Computed values

BiPdCa, (110) thin film, ≈7 Å thick, Ca → Y substitution at the outermost Ca sites | DFT-PBEsol (remark: doubtful) | density of states within about 0.2 eV of the Fermi energy: 0.754 states/eV per atom
AgAuMg<sub>2</sub> in #225 | DFT (LDA) | density of states within about 0.4 eV of the Fermi energy: 0.279 states/eV per atom
PtYMg<sub>5</sub> in #63 | HSEsol | density of states within about 0.4 eV of the Fermi energy: 0.401 states/eV per atom
Al<sub>2</sub>RhRu in #225, point defect V<sub>Rh</sub><sup>×</sup>, simulation box of 32 atoms | DFT-HSE06 | density of states within about 0.4 eV of the Fermi energy: 0.273 states/eV per atom
SnGe<sub>5</sub> in #25 | DFT-r2SCAN | lattice parameter a: 4.115 Å | cell parameter along the b axis: 12.38 Å | lattice parameter c: 5.839 Å
Nb<sub>2</sub>TaCN<sub>2</sub> in #156, point defect V<sub>C</sub><sup>×</sup> (site 1 of 2), 48-atom supercell, elemental reference states | r2SCAN-L (remark: doubtful: it includes the strain energy of another functional's geometry) | formation energy: 1.7 eV
IrFe<sub>5</sub>(010) surface in #65, 13.0-Å-thick slab | PBEsol+DMFT | max. long-lived d moment (PM state): 2.794 μB | maximum instantaneous local moment of a d shell: 2.944 μB
orthorhombic CuGeO<sub>3</sub> in #51, point defect Pb<sub>Ge</sub>, substitution level 1/8 | optB86b-vdW (remark: not the ground state) | total spin magnetic moment of the cell: 4 μB | maximum site-projected spin moment: 0.556 μB
BeP<sub>2</sub> in #15, point defect Pb<sub>P</sub> (site 1 of 5), substitution level 1/16 | DFT-PBEsol (remark: doubtful) | ΔE<sub>sub</sub>: 2.5 eV
AgYS<sub>2</sub>(11-20) surface in #156, 8.0-Å-thick slab | DFT-HSE06 | surface energy: 0.6 J/m²
PdSe6Cl2 in P21/c, neutral Cl-on-Pd antisite, 36-atom cell | rVV10 | total spin magnetic moment of the cell: 0.992 μB | maximum site-projected spin moment: 0.145 μB
InCr<sub>4</sub>GeC<sub>2</sub> in #187, point defect In<sub>i</sub><sup>×</sup>, 32-atom supercell, elemental reference states | DFT-PBEsol | formation energy: 7.2 eV
Rh<sub>3</sub>Ti<sub>2</sub>, (001) thin film, ≈8 Å thick, Rh → Ir substitution at the outermost Rh sites | DFT-r2SCAN | vacuum work function: 4.7 eV
TaV4Mo5 in P4/mmm, (110) surface, 8.7 Å film | DFT (LDA) | vacuum work function: 4.4 eV
ZrHfCa<sub>2</sub>Sb<sub>4</sub> in #10, point defect Hf<sub>Ca</sub><sup>×</sup> (site 1 of 2), simulation box of 32 atoms | DFT-r2SCAN | density of states within about 0.4 eV of the Fermi energy: 0.293 states/eV per atom
Ti3Cr2Si3 in P63/mcm | vdW-DF-C09 | density of states within about 0.4 eV of the Fermi energy: 0.776 states/eV per atom
Mo<sub>3</sub>V<sub>13</sub> in #38 | SCAN+rVV10 | density of states within about 0.4 eV of the Fermi energy: 1.330 states/eV per atom
La3InGe in Fmmm | PET-MAD-S 1.6 (machine-learned potential) | ΔH<sub>f</sub>: -0.7 eV per atom
Li2IrI3Br3 in P1 | PBEsol+SOC | computed band gap: 0.0 eV
Pt<sub>4</sub>Ru<sub>5</sub>(110) surface in #139, 11.5-Å-thick slab | DFT-HSE06 | density of states within about 0.2 eV of the Fermi energy: 0.730 states/eV per atom
GaRbP(010) surface in #12, 7.9-Å-thick slab | N12-SX | EA: 1.4 eV
Sc4SbTe3 in Cmmm, As substituting for Sb, 1 in 4 | DFT-r2SCAN | ΔE<sub>sub</sub>: -1.2 eV
PtAu4Cu5 in P4/mmm | DFT-PBEsol | bulk elastic modulus: 182 GPa
MnCrV<sub>3</sub> in #63 | DFT-HSE06 (remark: doubtful: it includes the strain energy of another functional's geometry) | ΔH<sub>f</sub>: 0.3 eV per atom